[PBEsol] Ge, C on a lattice site (C_Ge), expt. lattice, q = 0, Td: mean bond length d_C–Ge from the defect C to its 4 nearest Ge atoms (64-atom host supercell, 1×1×1 k-mesh) = 2.099 angstrom